Computed values

formula & space group & case & functional & remark & cleavage energy per unit area [meV/Å^2] & tensile surface stress τ averaged over in-plane directions [N/m] \\
\hline
monoclinic Tm(NO$_{3}$)$_{3}$ (thulium(III) nitrate) & P2$_{1}$/c & (100) surface, top layer O, then O and N & r2SCAN+rVV10 & 4f levels left out & 16.2 & 0.0 \\